Computed values

Crystal; Space group; Case; Theory; Remark; Result
outward diffusion of N at the Si-terminated NbSi2(10-12) surface; -; 1.0 N atoms/nm², from its most stable site up to 2.15 Å deep to that on the surface; RPBE on rescaled rev-vdW-DF2 geometries; not checked against measurements; overall energy barrier without zero-point correction 0.46 eV
Ge (Fd-3m) with Zn on 1.56% of the Ge sites (6.8×10²⁰ cm⁻³); -; periodic array of neutral dopants, at the undoped r2SCAN lattice, no spin-orbit coupling, conduction band edge taken at L; HSE06 on r2SCAN geometries; not checked against measurements; "depth of E_F below the valence-band edge for rigid undoped-host bands with the same hole count 0.489 eV; DOS at the Fermi level in the rigid-band approximation (undoped host, same hole density) 4.7e+21 per eV per cm³"
cubic Mo3Si; Pm-3n; V_Si–C complex; PBEsol on rescaled r2SCAN geometries; not checked against measurements; "log10 of the vacancy concentration per host atom required to trap 50% of the C at 100 °C -39.4; log10 of the vacancy concentration per host atom required to trap 50% of the C at 400 °C -22.5; log10 of the vacancy concentration per host atom required to trap 50% of the C at 800 °C -14.6"
O vacancy near the interface of SiO2 on Si-strained Si0.75Ge0.25(110); -; 4.3 Å into the amorphous SiO2 from interface 1, at a site bonded to 2 Si, Fermi level at the VBM of Si0.75Ge0.25, against O2 molecules; r²SCAN; "one site in one model; not checked against measurements"; "formation energy, charge state +2 9.36 eV; formation energy, charge state +1 8.49 eV; formation energy, charge state 0 5.59 eV"
gas-phase dissociation Pt(vtms)(CO)2 → Pt(vtms)(CO) + CO; -; vtms: vinyltrimethylsilane; r2SCAN-D4//ωB97X-D3(BJ); not checked against measurements; bond dissociation energy at 0 K 1.57 eV
B4 ZnO; -; Te replacing O (Te_{O}), net spin 0 μB at charge +6 and 1 μB at charge +5; DD-r2SCAN; "the same atoms are lower as another defect; it has rearranged away from the named sites; one charge is never the lowest (negative U); an unsure charge correction"; "mass-weighted displacement ΔQ between charge states +6 and +5 14.60 amu^½ Å; largest atomic displacement between the +6 and +5 charge states 1.00 Å"
bare Ge(100), with buckled dimers (p(2×2)); -; "C atom (in C2H5; bonded to 3 H and C) of reacted GaEt3 (split into C4H10Ga (on Ge) and C2H5 (on Ge)), coverage 0.78 per nm²"; r2SCAN ΔSCF on r2SCAN+rVV10 geometries; "its lab check passed, but had no case like this; other products may be lower"; E_B(C 1s) (adsorbate-free surface E_vac = 0, calibrated to one experimental line) 289.38 eV
4H-SiC; -; Ti–Be complex (Ti_{Si}–Be_{Si}), 4H polytype, charge -1, spin 1/2, on the hexagonal site of Si and the quasi-cubic site of Si, about C1 symmetry, nucleus: Si with 4 C at 1.86 to 1.90 Å, 1.86 Å from the atom with the most spin, the 2nd highest in isotropic coupling's size of 3 such; HSE; the isotropic part lacks core polarization; "²⁹Si a_iso 26.1 MHz; b(²⁹Si) (A∥ = a + 2b) 0.71 MHz"
rhodium (111) surface, bare before adsorption, with 16.1 × 10¹⁴ Br atoms/cm² adsorbed; -; 0.75 nm² cell; rev-vdW-DF2//r2SCAN+rVV10; "a rebuilt layer, which a real surface needn't reach; r2SCAN+rVV10 missed its lab check on level shifts; r2SCAN+rVV10's magnetism here may be an artefact"; "WF 6.63 eV; change in work function from the unmodified surface 1.18 eV"
the reaction Ti(CH3CH(CH3)O)3(CH3C(CH3)O)* → Ti(CH3CH(CH3)O)3* + CH3C(CH3)O* on Si/Ti-terminated Ti5Si3(0001); -; -; optB88-vdW//rev-vdW-DF2; "this method puts whole depositions too far uphill; the program warned about an electronic state"; surface reaction energy ΔE, each adsorbate in its own cell -1.49 eV
amorphous In-Ga-Zn oxide (In:Ga:Zn = 1:2:1); -; "Ga atom (bonded to 4 O; 3.62 Å from the defect) at an O vacancy holding two H (charge 0; as two H on metals; the missing O was bonded to 1 In, 1 Ga and 1 Zn; nearest metals Zn at 1.8 Å, Ga at 2.1 Å, In at 2.6 Å, Ga at 3.1 Å and Ga at 3.2 Å)"; HSE06 on r2SCAN geometries; "such values missed their lab check; a learned potential made the glass"; nuclear quadrupole coupling constant C_Q of ⁷¹Ga 15.8 MHz
hydroxylated (-111) surface of monoclinic HfO2 with 2.3 terminal OH/nm² and 2.3 bridging OH/nm²; -; "band of the antisymmetric Hf-O stretch of O bonded to three Hf and Mo (mixed with the Hf-O stretch of OH bonded to two Hf; the higher in wavenumber of 2 such; one mode per cell) at the reacting site after the step O-H* + MoF6 → O-MoF5* + HF, 1.3 nm² cell"; GGA-PBEsol; "other bonds also changed, which the equation doesn't show; the product may have lower forms"; mean length of the bonds involved in the stretch 2.236 Å